Simulation summary

Crystal	Symmetry	System	Functional	Remark	Result
m-hafnium(IV) oxide	-	W interstitial, charge -3, spin 1/2, about C1 symmetry, nucleus: Hf with 7 O at 2.05 to 2.24 Å, 4.4 Å from the atom with the most spin	DD-PBE0 on HSE06 geometries	hardly checked against measurements for such a metal; this charge is never the stable one; the isotropic part lacks core polarization	¹⁷⁷Hf isotropic hyperfine parameter a_iso 12.2 MHz; axial part (A∥ − A_iso)/2 of the ¹⁷⁷Hf hyperfine tensor 0.72 MHz
quartz (silicon(IV) oxide)	P3221, trigonal	P substituting for O, net spin 0 μB at charge +3 and 1 μB at charge +2	HSE06	it has rearranged away from the named sites; one charge is never the lowest (negative U); an unsure charge correction	total mass-weighted distortion ΔQ (+3/+2) 6.87 amu^½ Å; largest atomic displacement between the +3 and +2 charge states 0.93 angstrom